Computed values

gaseous AsHF, name: fluorohydridoarsenic by ωB97M-V//ωB97X-D3(BJ) => arsenic 4p content of the orbital containing the added electron in the relaxed negative ion 93 %, fluorine 2p content of the orbital containing the added electron in the relaxed negative ion 5 %, root-mean-square radius of the excess electron's orbital at the optimized anion geometry 1.8 Å
gaseous As(NH2)2, name: diamidoarsenic by ωB97M-V//ωB97X-D3(BJ) => arsenic 4p content of the orbital containing the added electron in the relaxed negative ion 95 %, root-mean-square radius of the excess electron's orbital at the optimized anion geometry 1.8 Å
gaseous As(O)H, name: hydridooxoarsenic by ωB97M-V//ωB97X-D3(BJ) => arsenic 4p content of the orbital containing the added electron in the relaxed negative ion 69 %, oxygen 2p content of the orbital containing the added electron in the relaxed negative ion 27 %, root-mean-square radius of the excess electron's orbital at the optimized anion geometry 1.8 Å
gaseous AsCl2(OEt), name: dichloro(ethoxy)arsine by ωB97M-V//ωB97X-D3(BJ) => arsenic 4p content of the orbital containing the added electron in the relaxed negative ion 72 %, chlorine 3p content of the orbital containing the added electron in the relaxed negative ion 20 %, root-mean-square radius of the excess electron's orbital at the optimized anion geometry 1.9 Å
gaseous AsH2(NMe2), name: (dimethylamino)arsine by ωB97M-V//ωB97X-D3(BJ) (remark: the ion is at best metastable) => arsenic 4p content of the orbital containing the added electron in the relaxed negative ion 58 %, nitrogen 2p content of the orbital containing the added electron in the relaxed negative ion 23 %, hydrogen 1s content of the orbital containing the added electron in the relaxed negative ion 5 %, nitrogen 2s content of the orbital containing the added electron in the relaxed negative ion 4 %, fraction of the excess-electron orbital not spanned by the occupied free-atom shells at the anion equilibrium geometry 9 %, root-mean-square radius of the excess electron's orbital at the optimized anion geometry 2.4 Å
gaseous As(OH)2, name: dihydroxoarsenic by ωB97M-V//ωB97X-D3(BJ) => arsenic 4p content of the orbital containing the added electron in the relaxed negative ion 91 %, oxygen 2p content of the orbital containing the added electron in the relaxed negative ion 5 %, root-mean-square radius of the excess electron's orbital at the optimized anion geometry 1.8 Å